## orthorhombic VTa2NbC4 (Pmmm)
PBEsol results
lowest zone-centre optic mode frequency (negative when imaginary): 115.4 cm^-1